DFT results

Al2PAs (space group R3m), (11-20) surface, 17.8 Å film; MACE-MPA-0 (machine-learned potential); surface energy per unit area: 0.71 J m⁻²
ordered W0.5Mo0.5GeSi (space group P4mm, no. 99), Va_Mo^{×}, 24-atom supercell, referenced to the pure elements; r²SCAN; energy of formation: 3.43 eV